Simulation summary

HfH(NH2)Cl2/HfN(100) with mixed Hf/N termination
functional: rev-vdW-DF2
r(Hf–H) within the adsorbate: 1.97 Å
r(Hf–N) within the adsorbate: 2.18 Å
r(N–H) within the adsorbate: 1.02 Å